Simulation summary

| Formula | Symmetry | Method | Density ρ [g/cm^3] | Average nearest-neighbor distance [Å] | Mean interatomic distance between niobium and its 6 nearest neighbouring atoms [Å] | Mean interatomic distance between tantalum and its 6 nearest neighbouring atoms [Å] |
|---|---|---|---|---|---|---|
| Li2 Nb1 O6 Ta1 | R3 | r2SCAN | 6.048 | 1.927 | 1.999 | 1.999 |